Simulation summary

C12H17KO [P21, no. 4] / r2SCAN+rVV10 / density-of-states mass of conduction electrons: 4.6 m₀ / conduction-band effective DOS at 300 K: 2.5e+20 cm^-3 / energy separation to the next conduction band: 0.39 eV / m_h*: 8.1 m₀ / m_dh*: 6.6 m₀ / effective valence band density of states (300 K): 4.2e+20 cm^-3
AlNi2 [C2/m, no. 12] / r2SCAN / energy width ΔE of the hyperbolic window: 0.00 eV / interband ε_2 averaged over 800–2500 nm: 37
Tl6Hg2Sb [P-62m, no. 189] / r2SCAN / intensity reflection coefficient at 450 nm: 66 % / intensity reflection coefficient at 550 nm: 70 % / intensity reflection coefficient at 633 nm: 64 % / intensity reflection coefficient at 650 nm: 62 %
CoCaKCl5 [C2/c, no. 15] / r2SCAN+U+rVV10 shifted to the HSE06 gap / direct absorption edge (α = 1 μm⁻¹): 4.86 eV / calculated absorption edge offset above E_g: 0.03 eV / direct absorption edge (α = 10 μm⁻¹): 5.68 eV / coefficient of direct absorption for 589 nm light: 0.00 per μm / limiting efficiency of a 0.5-micrometre-thick solar cell based on the direct absorption spectrum: 0.0 %
Bi2Pd2Sr [C2/m, no. 12] / r2SCAN+rVV10 / shortest Pd–Bi distance: 2.72 Å / shortest Sr–Pd distance: 3.44 Å
Ca3Cu2Ag4 [C2/m] / r2SCAN / formation energy per atom: -0.2 eV atom⁻¹
Li6BeZrF12 [I41/amd] / r2SCAN / density-of-states mass of conduction electrons: 33 m₀ / conduction-band effective DOS at 300 K: 4.7e+21 cm^-3 / energy separation to the next conduction band: 0.00 eV / m_h*: 16 m₀ / m_dh*: 20 m₀ / effective valence band density of states (300 K): 2.3e+21 cm^-3
IrZnSrO5 [C2/c, no. 15] / r2SCAN / magnitude of the Zn quadrupole coupling constant: 11.7 MHz / highest Zn NQR frequency: 3.49 MHz